SrMgHfTiO6 (space group No. 216); hybrid DFT (HSE06); calculated E_g: 3.0 eV
Bi2O2S (space group No. 139); HSE06@PBE; calculated E_g: 1.5 eV
ordered In0.25Al0.75As (space group No. 38), on the lattice of GaAl3As4; DFT (PBEsol); calculated E_g: 1.1 eV
Ga3Al3As5Sb (space group No. 8); RPBE; calculated E_g: 0.6 eV
ordered Ge0.2Si0.8C (space group No. 160); WC; calculated E_g: 0.0 eV
ThPt2Si2 (space group P4/nmm), -3% biaxial strain in the (001) plane; SCAN; calculated E_g: 0.0 eV
TiTaAl6 (space group No. 65), -3% biaxial strain in the (001) plane; DFT (PBEsol); calculated E_g: 0.0 eV
Sr2TiSnO6 (space group No. 123); WC; calculated E_g: 1.9 eV
Na2Te (space group Fm-3m); HSE06@PBE; calculated E_g: 2.8 eV
ordered MnCd0.5Zn0.5O2 (space group No. 123), on the lattice of Mg2CdZnO4; DFT (PBE); calculated E_g: 0.0 eV
GaAlNP (space group R3m), at 6 GPa; PW91; calculated E_g: 0.0 eV
W3ReSe2Te6 (space group No. 6); PBE+D3(BJ); calculated E_g: 0.0 eV
ordered Hf0.5Zr0.5Se2, atomically thin sheet, +1.2% uniaxial strain in its plane, at right angles to a shortest lattice vector; HSEsol; calculated E_g: 1.0 eV
ZrSiO4 (space group No. 11); DFT (PBEsol); calculated E_g: 4.2 eV [expt.: ZrSiO4 (amorphous): band gap 6.0 eV]
ordered AlTe0.5Se0.5 (space group No. 160); GW (G0W0 from PBE); calculated E_g: 1.6 eV
Ni2GeSi (space group P21/m), +1.2% uniaxial strain along [100]; DFT (PBEsol); calculated E_g: 0.0 eV